{"compound": "monoclinic zirconium(IV) oxide", "space_group": "P2_1/c", "system": "Ge at the Zr position next to Ge at the Zr position, charge +1, spin 1/2, about Ci symmetry, nucleus: Zr with 7 O at 2.02 to 2.72 Å, 2.72 Å from the atom with the most spin, mean of 2 alike", "method": "DD-PBE0 on HSE06 geometries", "remark": "the isotropic part lacks core polarization", "b(⁹¹Zr) (axial hf coupling, A∥ = a + 2b) [MHz]": -0.22}